Simulation summary

| formula | symmetry | system | lab value | method | remark | result |
|---|---|---|---|---|---|---|
| ordered TiNbSe₀.₅S₀.₅ | #74 | +2.25% shear deformation between [010] and [001] | - | BEEF-vdW | - | density of states within about 0.4 eV of the Fermi level 0.668 states/eV per atom; energy relative to the unstrained cell 0.590 meV/atom; shear stress 0.443 GPa |
| Ca₂La₂Ir | #123 | - | - | HSE06 hybrid DFT | - | density of states within about 0.4 eV of the Fermi level 0.737 states/eV per atom; highest zone-centre vibration of the computed cell 218.2 cm⁻¹ |
| TaMo₃Se₇Te | #156 | at 3 gigapascals | - | rVV10 | - | density of states within about 0.4 eV of the Fermi level 0.257 states/eV per atom |
| Hf2VS2Se3Te | Cm | - | - | optPBE-vdW | - | density of states within about 0.4 eV of the Fermi level 0.411 states/eV per atom; spin polarisation near the Fermi level 42.74 %; largest spin moment on one atom 1.181 μB; energy of mixing from Hf3S2Se3Te and V3S2Se3Te in the Cm structure 39.61 meV/atom |
| MnNi₂SnN | #123 | - | - | r2SCAN meta-GGA | - | density of states within about 0.4 eV of the Fermi level 0.447 states/eV per atom; spin polarisation near the Fermi level 9.31 %; highest zone-centre vibration of the computed cell 593.0 cm⁻¹; largest spin moment on one atom 2.934 μB |
| Sn₃WSSe₇ | #6 | - | - | DFT-LDA | - | density of states within about 0.4 eV of the Fermi level 0.341 states/eV per atom |
| ZrSn3Se8 | P2/m | on the lattice of VSn3Se8 | - | rVV10 | - | density of states within about 0.4 eV of the Fermi level 0.320 states/eV per atom |
| ordered Ti₂BiSb₂.₅As₀.₅ | #38 | -1.2% biaxial strain parallel to (010) | - | HSE06 hybrid DFT | - | density of states within about 0.4 eV of the Fermi level 0.272 states/eV per atom; energy relative to the unstrained cell 4.017 meV/atom; mean in-plane stress, positive in tension -2.514 GPa |
| In₄Bi₃Sb | #107 | - | - | DFT-LDA | - | density of states within about 0.4 eV of the Fermi level 0.348 states/eV per atom; energy of mixing from InBi and InSb in the P4/nmm structure 2.450 meV/atom |
| ordered ZrS₀.₅Se₁.₂₅Te₀.₂₅ | #156 | - | - | rVV10 | - | density of states within about 0.4 eV of the Fermi level 0.243 states/eV per atom |
| MnPt | #123 | - | ordered moment 4.3 μB (for Mn, atomically ordered) | MS-PBEl | - | density of states within about 0.4 eV of the Fermi level 0.411 states/eV per atom; largest spin moment on one atom 3.888 μB |
| ZrTiO2 | P321 | - | - | r²SCAN-L | - | density of states within about 0.4 eV of the Fermi level 0.169 states/eV per atom; energy of mixing from TiO and ZrO in the P-62m structure 38.75 meV/atom |
| Ca₃Cu₂O₅ | #71 | - | - | BLYP | - | density of states within about 0.4 eV of the Fermi level 0.204 states/eV per atom |
| LaLuAg2Cu2Zn6 | Imm2 | +1.6% biaxial strain in the (010) plane | - | r2SCAN meta-GGA | - | density of states within about 0.4 eV of the Fermi level 0.466 states/eV per atom; energy relative to the unstrained cell 3.929 meV/atom; mean in-plane stress, positive in tension 2.135 GPa |
| Rh5Pt | P4/mmm | - | - | vdW-DF2 | - | density of states within about 0.4 eV of the Fermi level 1.772 states/eV per atom |
| ScMnAu₄ | #123 | - | - | HSE06 hybrid DFT | - | density of states within about 0.4 eV of the Fermi level 0.291 states/eV per atom; spin polarisation near the Fermi level 0.87 %; largest spin moment on one atom 4.461 μB |
| BaGa3Si | I4mm | - | - | HSE06 hybrid DFT | - | density of states within about 0.4 eV of the Fermi level 0.205 states/eV per atom; shear modulus (Hill average) 38.06 GPa; Young's modulus (Hill average) 93.45 GPa; elastic constant C11 87.73 GPa; elastic constant C12 50.52 GPa; elastic constant C13 32.47 GPa |
| rock-salt LaSb | Fm-3m | - | - | rev-vdW-DF2 | - | density of states within about 0.4 eV of the Fermi level 0.184 states/eV per atom |
| K2AuBr4 | P4/mmm | - | - | MS-PBEl | doubtful: a missing or small moment may come from starting with too little spin, or none | density of states within about 0.4 eV of the Fermi level 0.336 states/eV per atom |
| Ta₃Nb₃Cd₃Ag | #38 | - | - | WC | - | density of states within about 0.4 eV of the Fermi level 0.626 states/eV per atom |
| HfZrMoN₃ | #186 | - | - | LAK | - | density of states within about 0.4 eV of the Fermi level 0.473 states/eV per atom |
| Ba₃La₃AlGa₂Si₃ | #5 | using the Ca₃La₃AlGa₂Si₃ cell parameters | - | r²SCAN+SOC | - | density of states within about 0.4 eV of the Fermi level 0.553 states/eV per atom |
| TaVIr₂O₈ | #71 | +0.5% biaxial strain parallel to (001) | - | HSE06 hybrid DFT | - | density of states within about 0.4 eV of the Fermi level 0.118 states/eV per atom; largest spin moment on one atom 1.092 μB; energy relative to the unstrained cell 1.224 meV/atom; mean in-plane stress, positive in tension 3.608 GPa |
| Mg5CdPt4Au2 | I4/mmm | - | - | DFT (PBEsol) | - | density of states within about 0.4 eV of the Fermi level 0.251 states/eV per atom |